DFT results

Q: What does DFT (PBEsol) give for a Si dopant on a Ga site (SiGa) (site 1 of 5) in ordered GaP0.4As0.6 (Cm) (site fraction 1/15) (remark: doubtful)?
A: The substitutional energy is 1.30 eV.

Task: estimate the SevenNet-0 (machine-learned potential) result for CuAgCl2 (P3m1).
Answer: lowest Γ-point phonon frequency excluding acoustic modes (imaginary reported as negative) 28.53 cm⁻¹

Task: estimate the HSE06@PBE result for a nanosheet of ordered SnS0.5Se1.5 (Pc) (1 layer thick).
Answer: calculated minimum direct band gap 1.653 eV

Q: What does DFT (PBEsol) give for Co2PdS4 (Fd-3m)?
A: The cell volume per atom is 15.0 Å³ per atom.

Q: What does GFN1-xTB (tight binding) give for a neutral vacant Se site (VSe) (site 4 of 4) in W3NbSe8 (Pmm2) (supercell of 24 atoms)?
A: The density of states N(E) averaged over approximately E_F ± 0.4 eV is 0.268 states/eV per atom.

Q: What does EAM (force field) give for CuAuPtCo (Pmm2)?
A: The Hill-averaged shear modulus G_H is 52.60 GPa, the Young's modulus (Voigt–Reuss–Hill average) is 144.2 GPa, the ν (Hill average) is 0.371, the longitudinal wave speed c_L in a polycrystal is 4.021 km s⁻¹, the polycrystalline transverse sound velocity is 1.819 km s⁻¹ and the elastic Debye temperature θ_D is 256.9 K.

Task: estimate the PBEsol+U result for ZrTiSr2O6 (P4/mcc).
Answer: effective mass of electrons 0.77 m₀

Task: estimate the DFT (PBE) result for a (110)-oriented surface of rocksalt yttrium mononitride (Fm-3m) (thickness t = 8.7 Å).
Answer: E_surf 2.29 J/m2

Q: What does DFT (PBEsol) give for a N dopant on an O site (NO) (next to 1 Si) in Hf2GeSiO8 (I-4m2) (dopant: N, 12.5%)?
A: The net magnetic moment of the simulation cell (spin only) is 1 μB and the largest atomic spin magnetic moment is 0.502 μB.

Task: estimate the HSE06+D3(BJ) result for a Cu dopant on a Zn site (CuZn) in a sheet of ordered Mg0.5Zn0.5Cl2 (dopant: Cu, 25%).
Answer: conduction band minimum below the vacuum level 5.80 eV

Q: What does MS2 give for a neutral vacant Ta site (VTa) in TaNaN2 (R-3m) (supercell of 28 atoms) (remark: doubtful: the moment doesn't fit the electron count, so bands are partly filled on this k-mesh)?
A: The net magnetic moment of the simulation cell (spin only) is 4.551 μB and the largest atomic spin magnetic moment is 0.388 μB.

Task: estimate the PBE+D3 result for a neutral Sb vacancy in rhombohedral Sb2Te3 (R-3m) (under +2% of biaxial strain in the (0001) plane, 35-atom cell, Te-rich).
Answer: defect formation energy 1.28 eV

Task: estimate the DFT (PBE) result for NiPtCo (P4/nmm).
Answer: calculated energy band gap 0.00 eV

Q: What does DFT (r2SCAN) give for Ti2ZrHfGe4Si4 (C2)?
A: The mean separation ⟨d⟩ between hafnium and its 10 closest neighbors is 2.795 Å and the mean separation ⟨d⟩ between zirconium and its 10 closest neighbors is 2.809 Å.

Task: estimate the PBE+rVV10L result for Al2Nb3Ti3C4 (P-3m1).
Answer: density of states N(E) averaged over approximately E_F ± 0.4 eV 0.320 states/eV per atom

Task: estimate the DFT (PBE) result for orthorhombic ZnSiN2 (Pna21).
Answer: cell volume per atom 10.5 Å³ per atom

Task: estimate the DFT (PBEsol) result for a F dopant on an O site (FO) (next to 2 Zr) in ordered Hf0.5Zr0.5O2 (P-4m2) (dopant: F, 12.5%).
Answer: largest atomic spin magnetic moment 0.260 μB

Task: estimate the WC result for a (100)-oriented surface of ordered PdGe0.5Si0.5 (Pmn21) (thickness t = 7.0 Å).
Answer: density of states N(E) averaged over approximately E_F ± 0.2 eV 0.344 states/eV per atom

Q: What does TPSS give for a (001)-oriented surface of sodium antimonite (C2/c) (thickness t = 8.7 Å)?
A: The ionisation energy is 4.58 eV.

Task: estimate the hybrid DFT (HSE06) result for a nanosheet of arsenic selenide (P21/c) (number of layers: 2).
Answer: calculated minimum direct band gap 2.034 eV
When bulk As2Se3 (phase not stated) is measured, the smallest direct gap is 2.0 eV (single crystal, 300 K, optical absorption).

Task: estimate the DFT (r2SCAN) result for 3R-calcium digermanide.
Answer: cell volume per atom 23.9 Å³ per atom

Task: estimate the DFT (PBEsol) result for a (11-20) surface slab of ordered Mg0.5Zn0.5Se (approximately 10 Å thick, with O on the outermost Se sites).
Answer: ionisation energy 5.42 eV

Q: What does HSE03 give for a nanosheet of ZnPbSe2 (R3m) (number of layers: 2) (remark: doubtful)?
A: The ionisation energy is 6.01 eV.

Q: What does DFT (LDA) give for a nanosheet of r-boron nitride (R3m) (1 layer thick)?
A: The ionisation energy is 6.09 eV.